r²SCAN ΔSCF run on Ga-Zn-O in the amorphous phase (Ga:Zn at. ratio 1:2), Ga atom (neighbours O at 1.86, 1.87, 1.87 and 1.92 Å; nearest metal Zn at 2.83 Å), pristine, quenched model 4 (remark: not checked against measurements; a learned potential made the glass) finished: core-electron binding energy shift ΔCEBE of Ga 2p from the Ga mean in the defect-free film = 0.47 eV
LAK ΔSCF on r²SCAN geometries run on a-In–Ga–Zn–O with cation ratio In:Ga:Zn = 2:3:1, Ga atom (neighbours O at 1.88, 1.91, 1.98 and 2.06 Å; H at 1.70 Å; nearest metal Ga at 3.25 Å; 1.7 Å from the defect) at interstitial H (charge -1; as H on metal; nearest metals Ga at 1.7 Å, In at 2.2 Å, Ga at 2.8 Å, Zn at 2.9 Å and In at 3.0 Å) (remark: not checked against measurements; a learned potential made the glass; usually not the lowest form at this charge; includes a lasting rearrangement of the glass; without the cell's charged background, about 0.2 eV higher per unit of positive charge) finished: core-electron binding energy shift ΔCEBE of Ga 2p from the Ga mean in the defect-free film = -0.17 eV
HSE06 ΔSCF on r²SCAN geometries run on amorphous form of Ga₂O₃, Ga atom (neighbours O at 1.85, 1.87 and 1.87 Å; H at 1.60 Å; nearest metal Ga at 3.08 Å; 1.6 Å from the defect) at an O vacancy holding two H (charge 0; as two H on metals; the missing O was bonded to 3 Ga; nearest metals Ga at 1.7 Å, Ga at 2.1 Å, Ga at 2.9 Å, Ga at 3.2 Å and Ga at 3.5 Å) (remark: not checked against measurements; a learned potential made the glass) finished: core-electron binding energy shift ΔCEBE of Ga 2p from the Ga mean in the defect-free film = 0.43 eV
LAK ΔSCF on r²SCAN geometries run on amorphous Ga-Zn oxide (Ga:Zn = 1:1), Ga atom (with a share of the trapped electrons; neighbours O at 1.85, 1.87 and 1.94 Å; nearest metal Ga at 2.59 Å; 3.73 Å from the defect) at interstitial H (charge -1; as a hydroxyl; nearest metals Zn at 2.2 Å, Zn at 2.4 Å, Ga at 2.5 Å, Ga at 3.0 Å and Ga at 3.0 Å) (remark: not checked against measurements; a learned potential made the glass; metals trap two of the electrons; includes a lasting rearrangement of the glass; without the cell's charged background, about 0.2 eV higher per unit of positive charge) finished: core-electron binding energy shift ΔCEBE of Ga 2p from the Ga mean in the defect-free film = -0.31 eV
LAK ΔSCF on r²SCAN geometries run on In-Ga-O in the amorphous phase (In:Ga at. ratio 3:1), Ga atom (neighbours O at 1.82, 1.83, 1.88 and 1.94 Å; nearest metal In at 3.03 Å), pristine, quenched model 8 (remark: not checked against measurements; a learned potential made the glass) finished: core-electron binding energy shift ΔCEBE of Ga 2p from the Ga mean in the defect-free film = 0.17 eV
PBEsol ΔSCF on r²SCAN geometries run on cubic gallium(III) phosphide, substitutional Rh on the Ga site (Rh_Ga), charge +2, atom: Ga with 4 P at 2.35 to 2.42 Å, 3.8 Å from the defect (remark: such values missed their lab check, which had only other elements; one k-point can split like atoms by about 0.3 eV) finished: Ga 2p core-level shift (CLS) referenced to the ideal bulk crystal = 0.42 eV